H2 adsorbed on GaN(0001) with NH2 on 3/4 of the top Ga atoms and NH3 on the remaining 1/4, adsorbed without dissociation, 0.95/nm² by r2SCAN+rVV10 (remark: the slab has an unscreened polarization field) => shortest adsorbate-surface H(ads)···N(surf) contact (non-bonded) 2.79 angstrom, largest adsorption-induced change in H-H bond length 0.004 angstrom